Simulation summary

When Si–N bond rupture upon HF attack on the silicon nitride model compound Si(NHSiH3)2(NH2)-NH2 in aqueous media (microsolvated by 3 extra waters, 1 mol/L etchant, associative route, not the most favorable path found) is calculated with ωB97M-V/C-PCM//B3LYP-D4 (remark: this method missed its lab check; ωB97M-V's Si-N barriers are far below those from measured etch rates), the Gibbs free energy barrier at 25 °C (largest rise from the reactants or any preceding minimum) is 27.9 kJ/mol. We ran ωB97M-V/SMD//B3LYP-D4 on the hydrolytic cleavage in water of the germanium–hydrogen bond of germanium modeled as a Ge(GeH3)2(OH)–H cluster (adduct-free direct route in pure H₂O, 3 explicit waters in addition to the reactants) (remark: this method missed its lab check; ωB97M-V's barriers for Ge and SiGe are far above those from measured etch rates) and found that its Gibbs free energy barrier at 25 °C (largest rise from the reactants or any preceding minimum) is 160.9 kJ/mol and its log10 of the reaction rate per bond in 1/s from the Eyring equation for pure water at 25 °C is -15.4. We ran PBE0-D3(BJ)/SMD//B3LYP-D4 on the aqueous cleavage of the Si-O bond of Si(OH)3-OSiH3 (a cluster model of SiO2) by HF (4 further explicit waters, etchant at 1 mol/L, associative path) (remark: this method missed its lab check) and found that its Gibbs free energy barrier at 25 °C (largest rise from the reactants or any preceding minimum) is 56.9 kJ/mol and its log₁₀(k_TST/s⁻¹) per bond (25 °C, [etchant] = 1 M) is 2.8. When the aqueous reaction of water with the SiO2 model cluster Si(OH)2F-OSiH3 that breaks the Si–O bond (in neat water with 3 additional explicit waters, associative route) is calculated with PBE0-D3(BJ)/SMD//B3LYP-D4 (remark: this method missed its lab check), the Gibbs free energy barrier at 25 °C (largest rise from the reactants or any preceding minimum) is 53.8 kJ/mol and the log10 of the reaction rate per bond in 1/s from the Eyring equation for pure water at 25 °C is 3.4.